solid Sn(C6H10NS2)2(C4H9)2 (C6H10NS2 has SMILES S=C([S-])N1CCCCC1, C4H9 has SMILES [CH2-]CCC), molecular solid, C2/c, 2 f.u. per primitive cell
functional: PBE0-D4//rev-vdW-DF2
remark: the same calculation in rev-vdW-DF2 missed its lab check on differences between like compounds
electronic energy change on sublimation (no vibrational terms): 163.8 kJ/mol
approximate solid-to-gas enthalpy change at 298 K (static energy change − 2RT): 158.9 kJ/mol
static sublimation energy (D4 dispersion term only): 161.3 kJ/mol

solid Al(C14H26N3)(Me)2 (C14H26N3 has SMILES CC(C)(C)NCc1ccc(CNC(C)(C)C)[n-]1), molecular solid, P-1, 2 f.u. per primitive cell
functional: rev-vdW-DF2
remark: this method missed its lab check on differences between like compounds; this functional's sublimation energies depend on the pseudopotentials
electronic energy change on sublimation (no vibrational terms): 139.0 kJ/mol
approximate solid-to-gas enthalpy change at 298 K (static energy change − 2RT): 134.1 kJ/mol
negative of the intermolecular lattice energy: 147.7 kJ/mol
molecular relaxation energy (gas-phase minimum minus isolated molecule at its crystal geometry): -8.7 kJ/mol

reaction 2 ZrCl4(s) = Zr2Cl8(g), chain structure, P2/c, Z = 2 (primitive cell)
functional: PBE0-D4//rev-vdW-DF2
remark: the same calculation in rev-vdW-DF2 missed its lab check on differences between like compounds
electronic energy change on sublimation (no vibrational terms): 150.2 kJ/mol
latent heat of sublimation at 298 K: 145.5 kJ/mol

sublimation 1/2 Rh2(C8H10F3N2)4(s) → RhC16F6H20N4(g) (C8H10F3N2 has SMILES CC(C)(C)c1cc(C(F)(F)F)[n-]n1), disordered molecular crystal modeled as ordered, space group I41/a, 2 formula units in the primitive cell
functional: PBE0-D4//rev-vdW-DF2
remark: the same calculation in rev-vdW-DF2 missed its lab check on differences between like compounds
electronic energy change on sublimation (no vibrational terms): 338.2 kJ/mol
approximate solid-to-gas enthalpy change at 298 K (static energy change − 2RT): 333.3 kJ/mol

sublimation 1/2 Zn2(C6H10NS2)4(s) → ZnC12H20N2S4(g) (C6H10NS2 has SMILES S=C([S-])N1CCCCC1), molecular solid crystallizing in P-1, primitive cell containing 1 formula unit
functional: r²SCAN-D4//rev-vdW-DF2
remark: the same calculation in rev-vdW-DF2 missed its lab check on differences between like compounds
electronic energy change on sublimation (no vibrational terms): 156.0 kJ/mol
approximate solid-to-gas enthalpy change at 298 K (static energy change − 2RT): 151.0 kJ/mol

solid Ru(C12H13)(C5H5) (C12H13 has SMILES C1=CC(CCc2ccc[cH-]2)=CC1), hypothetical molecular crystal built by substitution in the Fe analogue's structure, P21/c, 4 f.u. in the primitive cell, crystallographic disorder replaced by an ordered arrangement
functional: r²SCAN-D4//rev-vdW-DF2
remark: the same calculation in rev-vdW-DF2 missed its lab check on differences between like compounds
electronic energy change on sublimation (no vibrational terms): 121.0 kJ/mol
approximate solid-to-gas enthalpy change at 298 K (static energy change − 2RT): 116.0 kJ/mol
static sublimation energy (D4 dispersion term only): 73.1 kJ/mol

solid Al(tBu)3, disordered molecular crystal modeled as ordered, space group P21/c, 8 formula units in the primitive cell
functional: rev-vdW-DF2
remark: this method missed its lab check on differences between like compounds; this functional's sublimation energies depend on the pseudopotentials
electronic energy change on sublimation (no vibrational terms): 93.7 kJ/mol
approximate solid-to-gas enthalpy change at 298 K (static energy change − 2RT): 88.8 kJ/mol
negative of the intermolecular lattice energy: 100.9 kJ/mol
molecular relaxation energy (gas-phase minimum minus isolated molecule at its crystal geometry): -7.2 kJ/mol

solid Hf(C14H24N)(C7H7) (C14H24N has SMILES Cc1c(C(C)(C)C)[n-]c(C(C)(C)C)c1C, C7H7 has SMILES C1=CC=C[CH-]C=C1), molecular crystal, space group P212121, 4 formula units per primitive cell, hypothetical packing copied from the Zr analogue
functional: rev-vdW-DF2
remark: this method missed its lab check on differences between like compounds; this functional's sublimation energies depend on the pseudopotentials
electronic energy change on sublimation (no vibrational terms): 129.3 kJ/mol
approximate solid-to-gas enthalpy change at 298 K (static energy change − 2RT): 124.4 kJ/mol
negative of the intermolecular lattice energy: 132.7 kJ/mol
molecular relaxation energy (gas-phase minimum minus isolated molecule at its crystal geometry): -3.4 kJ/mol

sublimation reaction 1/4 Nb4F20(s) = NbF5(g), molecular solid crystallizing in C2/m, primitive cell containing 1 formula unit
functional: PBE0-D4//rev-vdW-DF2
remark: the same calculation in rev-vdW-DF2 missed its lab check on differences between like compounds
electronic energy change on sublimation (no vibrational terms): 81.1 kJ/mol
latent heat of sublimation at 298 K: 76.5 kJ/mol

solid Zr(C12H17)(C7H7) (C12H17 has SMILES C=C[CH-]C1=CCC2CC1C2(C)C, C7H7 has SMILES C1=CC=C[CH-]C=C1), molecular crystal, space group P212121, 4 formula units per primitive cell, an ordered model of a disordered crystal
functional: PBE0-D4//rev-vdW-DF2
remark: the same calculation in rev-vdW-DF2 missed its lab check on differences between like compounds
electronic energy change on sublimation (no vibrational terms): 103.0 kJ/mol
approximate solid-to-gas enthalpy change at 298 K (static energy change − 2RT): 98.1 kJ/mol
static sublimation energy (D4 dispersion term only): 114.1 kJ/mol

solid In(CH2tBu)2(acac) (CH2tBu has SMILES CC(C)(C)[CH2-]), molecular crystal, space group P-1, 2 formula units per primitive cell
functional: rev-vdW-DF2
remark: this method missed its lab check on differences between like compounds; this functional's sublimation energies depend on the pseudopotentials
electronic energy change on sublimation (no vibrational terms): 122.0 kJ/mol
latent heat of sublimation at 298 K: 117.1 kJ/mol
negative of the intermolecular lattice energy: 132.7 kJ/mol
molecular relaxation energy (gas-phase minimum minus isolated molecule at its crystal geometry): -10.7 kJ/mol

solid Ir(C6H10)(C5H5) (C6H10 has SMILES C=CCCC=C), molecular crystal, space group Pc, 2 formula units per primitive cell, hypothetical packing copied from the Co analogue, an ordered model of a disordered crystal
functional: r²SCAN-D4//rev-vdW-DF2
remark: the same calculation in rev-vdW-DF2 missed its lab check on differences between like compounds
electronic energy change on sublimation (no vibrational terms): 84.9 kJ/mol
approximate solid-to-gas enthalpy change at 298 K (static energy change − 2RT): 79.9 kJ/mol
static sublimation energy (D4 dispersion term only): 55.6 kJ/mol